Calculated properties

thermal ALD of Ir on Ir(111) from Ir(cod)Cp, then (CH3)3CNH2, doses: 10 Pa for 2 s then 100 Pa for 10 s, with 5 s purges, cod: 1,5-cyclooctadiene by a mean-field microkinetic model on RPBE//rev-vdW-DF2 (worse than guessing on published processes) (remark: this model missed its lab check; the model has no sink for the precursor's carbon, so any that stays limits growth; no growth of Ir; that may be false, as this functional puts deposition too far uphill) -> net Ir growth per cycle (100 °C) 0.00 atoms/nm², net Ir growth per cycle (200 °C) 0.00 atoms/nm²
thermal ALD of IrSi on Si-terminated IrSi(011) (axes b < a < c) from IrCl3, then SiH3N(CH3)2, doses: 10 Pa for 2 s then 100 Pa for 10 s, with 5 s purges by a mean-field microkinetic model on r2SCAN+rVV10//rev-vdW-DF2 (worse than guessing on published processes) (remark: this model missed its lab check; growth from the precursor alone may be false; some by-products' volatility is assumed; saturation is unsure, as dense layers rebuild the surface; self-limited growth, off the film's composition) -> net Ir growth per cycle (200 °C) 5.0 atoms/nm², net Si growth per cycle (200 °C) 0.46 atoms/nm²